First-principles data

crystal  space group  theory  shear modulus [GPa]  E [GPa]
CuPt2TiO7  P-1  r2SCAN+U  70  187
ZrSe  P63/mmc  r²SCAN  64  163